Computed values

TiSnPb<sub>2</sub>O<sub>6</sub> (Pmm2) was studied in DFT-PBE, where its electron effective mass equals 0.60 m₀. Within DFT-PBEsol, GaAl2BN4 (Fmm2) is found to have an electron effective mass of 0.40 m₀.